Computed values

AgBiW2O8 (space group C2/m) | DFT-PBEsol | lattice constant a: 10.21 Å | lattice constant b: 11.11 Å | lattice constant c: 7.237 Å
SrRhCoSi2 (space group No. 119), nickel substituting for silicon (Ni_Si), 1 in 10 | DFT-r2SCAN | lattice constant a: 4.036 Å | lattice constant c: 10.55 Å | mean distance from the doped site to its 4 nearest neighbours: 2.488 Å | change in volume per atom: -0.499 %
rhombohedral LaAlO3, ruthenium substituting for aluminum (Ru_Al), 7.14% Ru | DFT-r2SCAN | lattice constant a: 5.397 Å | lattice constant c: 13.12 Å | mean distance from the doped site to its 6 nearest neighbours: 2.013 Å | change in volume per atom: 1.176 %
MoVS3Te (space group No. 156), chromium substituting for molybdenum (Cr_Mo) (3-fold site), 1 in 6 | rVV10 | lattice constant a: 3.306 Å | lattice constant c: 25.21 Å | mean distance from the doped site to its 3 nearest neighbours: 2.342 Å | change in volume per atom: -0.704 %